{"compound": "Cu(111) (clean surface)", "system": "reaction Hf(OtBu)4 → Hf(OtBu)3* + OtBu* (Hf(OtBu)4 = tetrakis(tert-butoxo)hafnium) at a full inhibitor layer of ethanol (bound by EtOH → C2H5O* + ½ H2; 4.7 per nm²), lateral cell area: 1.48 nm²", "method": "r²SCAN+rVV10", "remark": "the inhibitors move aside, over an unknown barrier", "interatomic distance between the reacting hafnium and oxygen atoms at the transition state [angstrom]": 3.27, "interatomic distance between the reacting oxygen and copper atoms at the transition state [angstrom]": 3.18}
{"compound": "F adatom on Si-terminated Mo₃Si(110)", "method": "optB88-vdW//rev-vdW-DF2", "remark": "the same calculation in rev-vdW-DF2 missed its lab check", "chemisorption or physisorption energy (negative if bound) [eV]": -5.08, "formation energy relative to HF(g) and H₂(g) [eV]": -1.29}
{"compound": "single Ru adatom on Ru(0001) with the in-plane lattice compressed by 1.5% in both directions", "method": "r²SCAN+rVV10", "remark": "functionals disagree on its spin", "minimum adatom–Ru distance at the TS of the lowest-barrier hop [angstrom]": 2.39, "vertical distance above the clean surface's outermost atom at the saddle of the minimum-barrier hop [angstrom]": 1.95, "Bader charge at the transition state for the most favourable hop [e]": 0.08, "magnitude of the adatom's Hirshfeld spin moment at the transition state of the lowest-barrier hop [Bohr magnetons]": 2.13}
{"compound": "one Nb atom on free-standing pristine monolayer InSe", "method": "RPBE on r²SCAN+rVV10 geometries", "remark": "the same calculation in r2SCAN+rVV10 missed its lab check; the highest hop lies on one face, not in the crossing", "energy at the top of the pass-through barrier, relative to the atom far from the sheet [eV]": -2.44}
{"compound": "W(110) (clean surface)", "system": "reaction HfCp2Me2 → Hf(C5H5)2Me* + Me* (HfCp2Me2 = bis(cyclopentadienyl)dimethylhafnium), 1.13 nm² surface unit cell, gas-phase pressure of 10 Pa", "method": "transition-state theory on r²SCAN+rVV10", "remark": "this method missed its lab check on sticking probabilities", "log10(k_rev/s⁻¹) at 250 °C": 4.6}
{"compound": "wurtzite AlN with Sc on 33.3% of the cation sites", "system": "(0001) film at -3% biaxial strain, one quasi-random Al32Sc16N48 cell", "method": "DFT (LDA)", "remark": "not checked against measurements", "a-axis length [angstrom]": 3.148, "lattice constant c [angstrom]": 5.112}
{"compound": "near-interface H-decorated C_Si defect in the polar-face SiO₂/4H-SiC stack", "system": "3.2 Å deep in 4H-SiC, interface 1, Si-face (0001) 4H-SiC/SiO₂", "method": "HISS", "remark": "one site in one model; the passivant doesn't stay bonded at the defect; the same calculation in HSE06 missed its lab check", "thermodynamic charge-state transition energy (+1/0) measured from the valence band top of 4H-SiC [eV]": 1.72, "thermodynamic charge-state transition energy (0/-1) measured from the valence band top of 4H-SiC [eV]": 2.60}
{"compound": "Sn interstitial in a-Al₂O₃", "system": "charge +3, Fermi level at the gap centre, ⟨lowest-energy site⟩ averaged over the simulation cells", "method": "PBEsol on r²SCAN geometries", "remark": "not checked against measurements; a learned potential made the glass", "insertion energy relative to bulk Sn [eV]": 2.66, "solution energy relative to a free tin atom [eV]": -0.91}
{"compound": "amorphous SiO₂ with 4.1 OH per 100 Å² of surface", "system": "reaction C8H11O2Si* + H2 → C8H12O2Si + H* at a full inhibitor layer of trimethoxy(phenyl)silane (bound by SiPh(OMe)3 + H* → SiC8H11O2* + CH4O; 2.1 per nm²), lateral cell area: 1.45 nm²", "method": "r²SCAN+rVV10", "remark": "one patch of a glass that a learned potential made; the slab has a lower form", "Si–H separation at the saddle point for the bond that forms [angstrom]": 1.68, "H–O separation at the saddle point for the bond that forms [angstrom]": 1.12, "H-H separation in the transition state, bond broken in the reaction [angstrom]": 1.14, "Si–O separation at the saddle point for the bond that breaks [angstrom]": 1.93, "lower limit of the transition-state imaginary frequency [cm-1]": 968, "ΔE_ZPE of the transition state with respect to the isolated reactants [eV]": 0.12}
{"compound": "amorphous Al3O3N", "system": "one Ar atom, at one cell's bottleneck, in a ring of 6 Al, 1 N and 5 O atoms, centred 1.33 Å from the nearest atom of the undisturbed glass, closest contact Ar to O 2.58 Å", "method": "rev-vdW-DF2 on r²SCAN+rVV10 geometries", "remark": "not checked against measurements; a learned potential made the glass; bonds of the glass change; a lower path may be missing", "bottleneck energy of the easiest permeation path through the glass, relative to the permeant in vacuum [eV]": 6.05, "E_a for diffusion (highest transition state on the easiest route through the glass vs. the most stable site) [eV]": 3.78}
{"compound": "amorphous HfO2 with 6.7 OH per nm²", "system": "tricarbonyl(trimethylenemethane)ruthenium adsorbed on a full inhibitor layer of acetylacetone (enol) (bound by Hacac + OH* → C5H7O2* + H2O; 3.3 per nm²), less one molecule per cell,, 1.19 nm² cell, gas at 10 Pa", "method": "transition-state theory on HSE06-D3(BJ)//r²SCAN+rVV10", "remark": "not checked against measurements; one patch of a glass that a learned potential made; with estimated vibrations", "log₁₀ of the equilibrium fractional surface coverage of the undissociated molecule at 250 °C, reactions excluded": -9.1}
{"compound": "gas-phase ion-pair formation e⁻ + CH2tBu → Me2C=CH2⁺ + CH3⁻ + e⁻", "system": "parent molecule: neopentyl radical", "method": "ωB97M-V//ωB97X-D3(BJ)", "remark": "not checked against measurements", "thermochemical reaction threshold ΔE(0 K) [eV]": 9.70}
{"compound": "SiH2(CH3)2 adsorbed on Ni(111)", "method": "rev-vdW-DF2", "remark": "this method missed its lab check on binding energies; some starts fell apart, so it may be short-lived", "adsorption free energy in the harmonic approximation at 200 °C and 10 Pa [eV]": 0.76, "adsorption free energy in the harmonic approximation at 300 °C and 10 Pa [eV]": 0.97, "adsorption free energy in the harmonic approximation at 400 °C and 10 Pa [eV]": 1.18}
{"compound": "W at a Σ = 5 (001) twist boundary in bcc Mo", "system": "solute coverage of one atom per 0.99 nm²", "method": "RPBE", "remark": "only its sign in r2SCAN was checked against measurements", "Δ(2γ_int) per solute atom in the Rice-Wang model, solute at its most stable site on either fracture surface (negative = embrittling) [eV]": -0.02}
{"compound": "AlBrCl₂(ads) → AlCl₂(ads) + Br(ads) on Al-terminated Al₃Ta(110)", "method": "RPBE//rev-vdW-DF2", "remark": "this method puts whole depositions too far uphill", "ΔE_rxn (species adsorbed separately) [eV]": 0.30}
{"compound": "the bcc Mo(110) / 4 atomic planes of rock-salt ZrN(001) / bcc Mo(110) junction", "system": "listed from the bottom up, matched at 6:4:6 surface cells, strained by up to 2%, each crystal's close-packed rows turned from the last one's by 11° then 11°", "method": "DFT-PBEsol", "remark": "the same calculation in r2SCAN missed its lab check; an idealized interface", "work of adhesion between the ZrN and the upper Mo [J/m²]": 2.52}